First-principles data

Within LDA, ordered In0.8Al0.2P0.2As0.8 (Imm2) (remark: doubtful: the gap is so narrow that the bands may be crossed or inverted) is found to have a theoretical energy band gap of 0.10 eV.